Computed values

a-Zn22.2Ga14.7In7.6O55.6 was studied in r2SCAN+rVV10 (remark: a learned potential made the glass), where its density equals 5.658 g/cm³, its Young's modulus equals 98.850 GPa, its mean coordination of the cations equals 4.564, its mean bond length equals 1.992 Å and its formation energy equals -1.752 eV/atom.
Within r2SCAN+rVV10, a-Ta24.6Nb4O71.4 (remark: a learned potential made the glass) is found to have a mean Born charge (Nb) of 6.00 e, a mean Born charge (O) of -2.56 e and a mean Born charge (Ta) of 6.46 e.
a-InGeSbTe (atomic ratio In:Ge:Sb:Te = 12:11:18:59) was studied in r2SCAN with HSE06's shift (remark: a learned potential made the glass; this method failed a lab check: Tauc gap, between like materials), where its computed Tauc gap equals 0.641 eV.
Within r2SCAN+rVV10, a-Hf20.3Al8.7Sr8.7O62.3 (remark: a learned potential made the glass) is found to have a density of 6.93 g/cm³.